Calculated properties

Calculations on the reaction O-H* + HfCl4 → O-HfCl3* + HCl at a full inhibitor layer of 3-hexyne (bound by hexyne + H* → C6H11*; 2.5 per nm²) on amorphous HfO2 film surface with an areal OH density of 6.7/nm² (1.19 nm² cell, gas at 10 Pa) with transition-state theory on ωB97M-V//r²SCAN+rVV10 (remark: not checked against measurements; includes a rearrangement of the surface; one patch of a glass that a learned potential made; with estimated vibrations) yield an activation energy for reaction out of the adsorbed state from the Arrhenius equation at 250 °C of 1.37 eV, a log10 of the first-order rate constant for reaction of the adsorbed species, in s⁻¹, at 250 °C of -0.1, a base-10 logarithm of the reverse rate coefficient in s⁻¹ at 250 °C of 11.0, an E_a,des of the gaseous product at 250 °C (Arrhenius) of 0.16 eV, a common logarithm of k_des in s⁻¹ for the volatile product at 250 °C of 12.7 and a log10 of the reaction probability per impingement at T = 250 °C of 0.0.